Computed values

Calculations on orthorhombic La2Rh4Zn5In [Cmmm] with r2SCAN (remark: doubtful: the cell and its end members may not have kept one structure) yield an energy of mixing ΔE_mix (reference states: LaRh2Zn3 and LaRh2In3, both in space group P6/mmm) of 5.848 meV per atom. With SG4, we obtain for orthorhombic LaRh2ZnIn2 [Cccm] (remark: doubtful: it includes the strain energy of another functional's geometry) an energy of mixing ΔE_mix (reference states: LaRh2Zn3 and LaRh2In3, both in space group P6/mmm) of 11.50 meV per atom.